In1 Rb1 S4 Y2 (space group P-6m2, hexagonal) (+2% biaxial strain in the (11-20) plane) was studied in r2SCAN, where its volume equals 27 Å³ per atom. As2 Eu1 Mn2 (space group P-3m1, trigonal) was studied in PET-OMat-S (machine-learned potential) (remark: not the ground state), where its volume equals 19 Å³ per atom. Within HSE06, In4 Ni3 Pd1 (space group Im-3m, cubic) is found to have a volume of 16 Å³ per atom. Within r2SCAN, Au1 Ca2 P1 (space group R3m, rhombohedral) is found to have a volume of 27 Å³ per atom. Ba3Sr (space group Pm-3m) was studied in PBEsol, where its volume equals 57 Å³ per atom. H4 K1 Pt2 Rb3 (space group P-4m2, tetragonal) was studied in PET-OMAD-S (machine-learned potential), where its volume equals 25 Å³ per atom. In2BP3 (space group I-4m2) (-1.5% uniaxial strain along [001]) was studied in SOGGA, where its volume equals 20 Å³ per atom. O6 Sn1 Sr2 Ti1 (space group C2/m, monoclinic) was studied in PBEsol, where its volume equals 12 Å³ per atom.